First-principles data

Task: estimate the LAK on r²SCAN geometries result for a Zn atom (bonded to 4 O; 3.93 Å from the defect) at an O vacancy holding two H (charge 0; as two H on metals; the missing O was bonded to 1 Ga and 3 Zn; nearest metals Zn at 1.9 Å, Zn at 2.0 Å, Zn at 2.5 Å, Ga at 3.2 Å and Zn at 3.3 Å) in amorphous multicomponent oxide with In, Ga and Zn cations in a mole ratio of 2:1:3 (remark: such values missed their lab check; a learned potential made the glass).
Answer: nuclear quadrupole coupling constant C_Q of ⁶⁷Zn 31.4 MHz

Task: estimate the HSE06 on r²SCAN geometries result for a Zn atom (bonded to 4 O and 1 H; to 4 O without the defect; 2.16 Å from the defect) at interstitial H (charge -1; as H on metal; nearest metals In at 1.8 Å, In at 2.1 Å, Zn at 2.2 Å, Zn at 2.4 Å and Zn at 3.2 Å) in amorphous multicomponent oxide with In, Ga and Zn cations in a mole ratio of 1:1:4 (remark: such values missed their lab check; a learned potential made the glass; usually not the lowest form at this charge).
Answer: nuclear quadrupole coupling constant C_Q of ⁶⁷Zn 24.2 MHz

Q: What does LAK on r²SCAN geometries give for a Zn atom (bonded to 4 O; 3.56 Å from the defect) at interstitial H (charge -1; as H on metal; nearest metals Zn at 1.6 Å, Zn at 1.7 Å, Zn at 2.7 Å, Zn at 2.9 Å and Zn at 3.0 Å) in amorphous gallium-zinc oxide (1:5 Ga:Zn) (remark: such values missed their lab check; a learned potential made the glass; usually not the lowest form at this charge; includes a lasting rearrangement of the glass; the sign means little, as η is near 1)?
A: The nuclear quadrupole coupling constant C_Q of ⁶⁷Zn is -15.0 MHz.

Q: What does DFT (r2SCAN) give for a Zn atom (bonded to 4 O; to 5 O without the defect; 1.73 Å from the defect) at an O vacancy with one H 4.0 Å away (charge -1; as H on metal; the missing O was bonded to 2 In and 1 Ga; the metals nearest to the vacant site are Zn at 1.7 Å, In at 2.0 Å, In at 2.5 Å, Zn at 3.0 Å and Ga at 3.5 Å) in a-InGaZnO4 (cooling rate 270 K/ps) (remark: such values missed their lab check; a learned potential made the glass; it may ionize in a larger cell; metals trap two of the electrons, and in HSE06 such forms are almost never as stable as charge +1)?
A: The nuclear quadrupole coupling constant C_Q of ⁶⁷Zn is -20.3 MHz and the electric field gradient asymmetry parameter is 0.70.

Task: estimate the HSE06 on r²SCAN geometries result for a Zn atom (bonded to 4 O; 3.80 Å from the defect) at interstitial H (charge +1; as a hydroxyl; nearest metals Ga at 2.4 Å, Ga at 2.6 Å, In at 2.6 Å, Zn at 2.8 Å and In at 3.3 Å) in amorphous In-Ga-Zn oxide (In:Ga:Zn = 1:4:1) (remark: such values missed their lab check; a learned potential made the glass; includes a lasting rearrangement of the glass).
Answer: nuclear quadrupole coupling constant C_Q of ⁶⁷Zn -21.4 MHz

Q: What does HSE06 on r²SCAN geometries give for a Zn atom (bonded to 4 O; 2.95 Å from the defect) at an O vacancy holding two H (charge 0; as two H on metals; the missing O was bonded to 3 In and 1 Zn; nearest metals In at 1.7 Å, Zn at 2.3 Å, In at 2.4 Å, In at 2.7 Å and In at 3.6 Å) in amorphous indium-zinc oxide (1:3 In:Zn) (remark: such values missed their lab check; a learned potential made the glass; the sign means little, as η is near 1)?
A: The nuclear quadrupole coupling constant C_Q of ⁶⁷Zn is -22.0 MHz.

Q: What does HSE06 on r²SCAN geometries give for a Zn atom (bonded to 4 O; 3.83 Å from the defect) at an O vacancy holding two H (charge 0; as two H on metals; the missing O was bonded to 2 In and 2 Zn; nearest metals In at 2.1 Å, Zn at 2.2 Å, Zn at 2.4 Å, In at 2.8 Å and Zn at 3.0 Å) in amorphous In-Zn oxide (In:Zn = 1:2) (remark: such values missed their lab check; a learned potential made the glass; includes a lasting rearrangement of the glass)?
A: The nuclear quadrupole coupling constant C_Q of ⁶⁷Zn is -16.6 MHz.

Q: What does r²SCAN with semicore states give for a Zn atom (bonded to 5 O at 1.95 to 2.23 Å) in amorphous indium-zinc oxide (1:5 In:Zn) (melt-quench model no. 4, without defects) (remark: such values missed their lab check; a learned potential made the glass)?
A: The nuclear quadrupole coupling constant C_Q of ⁶⁷Zn is 6.9 MHz.